Computed values

Crystal; Space group; Case; Method; Remark; Highest-frequency Γ mode without LO–TO splitting [cm⁻¹]
In2Al3PAs4; I-4m2; at 2 GPa; GGA-PBEsol; without LO-TO splitting; 412
RhCuTe4; #10; at 2 GPa; r²SCAN; without LO-TO splitting; 225